Calculated properties

DFT-r2SCAN run on Au3Pd2Ca8 (space group Cmmm, orthorhombic) finished: calcium 3d density of states at the Fermi energy per eV per calcium atom = 0.49, palladium 4d density of states at the Fermi energy per eV per palladium atom = 0.054, gold 5d density of states at the Fermi energy per eV per gold atom = 0.030
r2SCAN+rVV10 run on BaSbAs (space group Amm2, orthorhombic) finished: reflectivity for light of wavelength 450 nm = 38 %, reflectivity for light of wavelength 550 nm = 46 %, reflectivity for light of wavelength 633 nm = 50 %, reflectivity for light of wavelength 650 nm = 51 %
DFT-r2SCAN run on Mn5SiB2 (space group I4/mcm, tetragonal) finished: elastic stiffness constant C11 = 353 GPa, elastic stiffness constant C12 = 85.2 GPa, elastic stiffness constant C13 = 93.0 GPa, elastic stiffness constant C33 = 245 GPa, elastic stiffness constant C44 = 161 GPa, elastic stiffness constant C66 = 140 GPa
r2SCAN+rVV10 run on Bi2Ba7SbO2 (space group I4/mmm, tetragonal) finished: unscreened free-carrier plasma energy ħω_p = 1.82 eV, lowest of the three principal unscreened plasma energies = 1.20 eV, lowest plasmon energy = 0.96 eV, width of the transparent window on the high-energy side of the plasmon = 0.00 eV, fraction of incident sunlight absorbed by an opaque specimen = 71 %, daylight transmittance of a 10 nm film = 48 %
r2SCAN+rVV10 run on TiNiK2S4 (space group C2/c, monoclinic) finished: volume = 25.3 Å3/atom
DFT-r2SCAN run on Sn4GaAu5 (space group P1, triclinic) finished: density of states at the Fermi energy = 0.37 per eV per atom
DFT-r2SCAN run on V3Rh5 (space group Amm2) finished: B0 = 253 GPa
DFT-r2SCAN run on YRuIr2B (space group P4/mmm) finished: density of states at the Fermi energy = 0.32 per eV per atom